Calculated properties

(10-10)-oriented CoNiGe surface (#189), t_film = 17.1 Å / r2SCAN / density of states within about 0.2 eV of the Fermi energy 0.645 states/eV per atom / near-EF spin polarization -41.24 % / maximum spin magnetic moment on a single atom 1.698 Bohr magnetons
(0001)-oriented Ca2Mg4Zn surface (#166), t_film = 14.8 Å / r2SCAN / density of states within about 0.2 eV of the Fermi energy 0.664 states/eV per atom
SrPdAuAs2 (#129) / r2SCAN / density of states within about 0.2 eV of the Fermi energy 0.288 states/eV per atom
(110)-oriented RuCrP2 surface (#26), t_film = 8.1 Å / r2SCAN / density of states within about 0.2 eV of the Fermi energy 0.459 states/eV per atom / near-EF spin polarization 15.47 % / maximum spin magnetic moment on a single atom 2.868 Bohr magnetons
(100)-oriented LaAuZn2Ge surface (#107), t_film = 8.5 Å / r²SCAN+SOC / density of states within about 0.2 eV of the Fermi energy 0.461 states/eV per atom
(100)-oriented TaAsTe surface (#71), t_film = 3.6 Å / PBEsol / density of states within about 0.2 eV of the Fermi energy 0.797 states/eV per atom
YZn3, film, in (001) orientation,, thickness ~10 Å, Hg replacing the outermost Zn atoms / HSE06 / density of states within about 0.2 eV of the Fermi energy 0.415 states/eV per atom
(10-10)-oriented CaAg2Ga surface (#166), t_film = 3.9 Å / HSE06 / density of states within about 0.2 eV of the Fermi energy 0.369 states/eV per atom